crystal  symmetry  case  theory  remark  isotropic ⁷³Ge hyperfine coupling a [MHz]  axial ⁷³Ge hyperfine coupling b (A∥ = a + 2b) [MHz]
rutile germanium oxide  P42/mnm, no. 136  V_Ge–Si_Ge complex, charge -2, spin 1, about C1 symmetry, nucleus: Ge with 6 O at 1.85 to 1.91 Å, 1.91 Å from the atom with the most spin  DD-PBE0 on HSE06 geometries  the isotropic part lacks core polarization  5.76  -0.12